Calculated properties

Ni₂PdGa₂ (space group P4/mbm) by r2SCAN => modulus of elasticity in shear 53.1 GPa, Young's modulus (Y) 144 GPa, ν 0.36, density 9.40 g/cm3, bulk modulus B 168 GPa, Ranganathan–Ostoja-Starzewski anisotropy index 0.30
Zn₄Ga₄Al₃ (space group P-1) by r2SCAN => ε′(633 nm) -35, imaginary dielectric function ε2(633 nm) 35